According to r²SCAN with half a core hole, an O atom (neighbours Ga at 1.91 Å (which has 5 O), Zn at 2.01 Å (4 O), Zn at 2.03 Å (4 O), Zn at 2.19 Å (5 O)) in low-density a-InGaZnO₄ (ρ = 5.53 g/cm³) (quenched structure 5, no defects, broadening of 1 eV, energy axis shifted so the ZnO peak matches experiment) (remark: such values missed their lab check; a learned potential made the glass) has an oxygen K-edge XAS onset (0.25 Mb cross-section threshold) of 532.07 eV, a spectral centroid Ec of the oxygen K-edge absorption in the range 528 to 548 eV of 538.73 eV, a position of the 1st of 5 absorption peaks at the O K edge of 534.9 eV, an O K-edge photoabsorption peak location (no. 2 of 5) of 537.0 eV, a photon energy at the 3rd of 5 O K-edge absorption maxima of 540.2 eV and an E_peak (O K-edge XAS, peak 4 of 5) of 544.7 eV.